Calculated properties

r2SCAN+rVV10 predicts that orthorhombic VCoTe₂ (Cmce) has a largest magnetic moment from the spin density integrated over an atomic sphere of 1.69 μ_B and an energy of the lowest competing magnetic order relative to the lowest altermagnetic order of -38 meV per magnetic atom.
r²SCAN gives MnMg$_6$N$_5$ (#193) a slope of E$_g$ versus pressure of -23.9 meV/GPa, a calculated V(dE_g/dV) of 2.63 eV, a logarithmic volume derivative of the magnetic moment of 0.29 and a bulk modulus under hydrostatic loading of 110 GPa.
r²SCAN gives MgAgF$_6$ (#2) a mean Bader basin volume V$_{Bader}$ of Ag of 10.9 Å^3, a mean Bader basin volume V$_{Bader}$ of Mg of 4.6 Å^3 and a mean Bader basin volume V$_{Bader}$ of F of 13.9 Å^3.
r²SCAN gives AuPtPdFe (#99) a real part of the relative permittivity at 633 nm of -6.5 and an optical dielectric constant (imaginary part, 633 nm) of 25.
r2SCAN+U predicts that Li2MnGeCl6 (R3) has an effective mass of electrons of 3.00 m_0.
r²SCAN gives Re$_2$AcO$_8$Br (#12) a non-SOC r2SCAN band gap of 3.09 eV.
HSE06 gives RbAuBr6 (P-1) a calculated electronic band gap of 2.07 eV.
r²SCAN predicts that Cr$_2$CaSr$_4$O$_6$S$_2$ (#115) has a hole eff. mass (ab plane) of 2.6 m_0.
r²SCAN predicts that Co2Ni4Pd3 (C2/m) has an E$_f$ of 0.04 eV atom⁻¹.
r²SCAN predicts that In$_2$ScLa (#123) has a La 5d PDOS per atom integrated over occupied states of 2.3, a centre of gravity of the occupied La 5d states with respect to the Fermi energy of -1.75 eV, a La 4f PDOS per atom integrated over occupied states of 0.1, a centre of gravity of the occupied La 4f states with respect to the Fermi energy of -1.00 eV, a Sc 3d PDOS per atom integrated over occupied states of 1.8 and a centre of gravity of the occupied Sc 3d states with respect to the Fermi energy of -1.62 eV.
HSE06 gives Cs3KCr2O8 (P-3m1) a calculated electronic band gap of 4.55 eV.
r²SCAN predicts that ordered Ba$_{0.5}$Ca$_{0.5}$Ag (#123) has a bare intraband plasma frequency ħω_p of 4.43 eV, a lowest plasmon excitation energy of 6.93 eV, a solar absorptance of an opaque sample of 41 %, a visible transmittance T$_{vis}$ at a film thickness of 10 nm of 35 %, a spectral width of the indefinite-permittivity range of 0.00 eV and an absorptive part ε$_2$ of the interband dielectric function averaged from 800 to 2500 nm of 16.
r²SCAN predicts that Rh8SbTe2 (Immm) has a V$_{zz}$ at the Sb nucleus of -1.29 ×10²¹ V/m², an asymmetry parameter of the electric field gradient at Sb of 0.61, an absolute value of the nuclear quadrupole coupling constant of antimony of 16.9 MHz, a highest Sb NQR frequency of 4.76 MHz, a V$_{zz}$ at the Te nucleus of 6.95 ×10²¹ V/m² and an asymmetry parameter of the electric field gradient at Te of 0.30.
r2SCAN+rVV10 predicts that C$_9$H$_{16}$DyNaO$_9$ (#2) has a conduction-band mass along the layers of 3.2 m_0, an electron effective mass m$_n$* (density of states) of 4.6 m_0, a N$_c$ at 300 K of 2.5e+20 cm^-3, an E$_{CB2}$ − E$_{CB1}$ of 0.09 eV, an effective mass of holes of 37 m_0 and a m$_h$* (∥ layers) of 28 m_0.
r²SCAN gives In$_5$AuBa (#123) an E$_f$ of -0.34 eV atom⁻¹.
r²SCAN gives SrMgAmRuO6 (Pc) an electron effective mass m$_e$* at 2° from c of 3.5 m_0, a conduction-band effective mass along b of 5.5 m_0 and an electron effective mass m* along a direction tilted 2° from the reciprocal axis a* of 8.1 m_0.
r²SCAN gives Sn$_2$GaCa (#123) a Sn 5p PDOS per atom integrated over occupied states of 2.7 and a centre of gravity of the occupied Sn 5p states with respect to the Fermi energy of -2.81 eV.
r²SCAN gives ordered Ta$_{0.5}$Nb$_{0.5}$Sb$_2$ (#8) a R(450 nm) of 51 %, a R(550 nm) of 48 %, a R(633 nm) of 49 % and a R(650 nm) of 49 %.
HSE06 gives RuCuBaF$_7$ (#9) a calculated smallest valence-to-conduction band separation at the same k-point of 2.65 eV.
r²SCAN gives Al$_4$Ag$_7$Mg (#164) a ρλ along the worst axis of 14.1 ×10⁻¹⁶ Ω m².
r2SCAN+rVV10 gives PtS2O6F2 (P-3) an in-plane electron effective mass m*$_{ab}$ of 35 m_0 and a conduction-band effective mass along c of 49 m_0.
HSE06 gives NaB3O5 (Pna21) a calculated smallest valence-to-conduction band separation at the same k-point of 8.01 eV and a calculated band gap including spin-orbit coupling of 7.97 eV.
r2SCAN+rVV10 shifted to the HSE06 gap gives Sb$_3$O$_2$F$_5$ (#13) a refractive index extrapolated to infinite wavelength of 1.82, a high-frequency dielectric constant of 3.30, a RI at 589 nm of 1.85, a Δn(λ → ∞) of 0.068, a birefringence at 589 nm of 0.075 and a V-number of 31.
r²SCAN gives Co$_2$YBC (#63) a net magnetization of 0.00 μB per atom.
r²SCAN gives CeCm$_4$O$_{10}$ (#139) a Cm 5f PDOS per atom integrated over occupied states of 6.8, a band center ε_5f − E$_F$ of occupied Cm states of -1.95 eV, an O 2p PDOS per atom integrated over occupied states of 4.7 and a centre of gravity of the occupied O 2p states with respect to the Fermi energy of -2.66 eV.
r2SCAN+rVV10 gives TlRbAsS$_3$ (#12) an As 4s-band center vs. VBM (occupied states) of -12.34 eV, an As 4p PDOS per atom integrated over occupied states of 2.8, a S 3p PDOS per atom integrated over occupied states of 4.7 and a S 3p-band center vs. VBM (occupied states) of -1.82 eV.
r²SCAN gives CuNi$_3$ (#44) a net magnetization of 0.47 μB per atom.
r²SCAN predicts that Sn$_3$Au$_8$Ca (#160) has a L* of 83, a CIELAB a* of 0.00, a CIELAB b* of 5 and a CIE 1976 a,b chroma of 5.
r²SCAN gives ordered Y$_3$CSe$_{1.5}$S$_{0.5}$ (#12) a V$_{zz}$ at the C nucleus of -0.24 ×10²¹ V/m², an asymmetry parameter of the electric field gradient at C of 0.77, a V$_{zz}$ at the S nucleus of 1.02 ×10²¹ V/m², an asymmetry parameter of the electric field gradient at S of 0.58, an absolute value of the nuclear quadrupole coupling constant of sulfur of 1.71 MHz and a highest S NQR frequency of 0.901 MHz.
r²SCAN gives ordered Cu$_3$Ta$_{0.5}$Nb$_{0.5}$S$_4$ (#115) a Cu 3d PDOS per atom integrated over occupied states of 9.7, a Cu 3d-band center vs. VBM (occupied states) of -2.09 eV, a Ta 5d PDOS per atom integrated over occupied states of 4.0, a Nb 4d PDOS per atom integrated over occupied states of 4.2, a S 3p PDOS per atom integrated over occupied states of 4.6 and a S 3p-band center vs. VBM (occupied states) of -3.53 eV.
r²SCAN gives Sc$_4$SiC$_2$Bi (#187) a bulk modulus B$_0$ of 103 GPa.
r²SCAN gives AlGa$_6$Zn$_2$ (#146) a ρλ along the worst axis of 11.3 ×10⁻¹⁶ Ω m².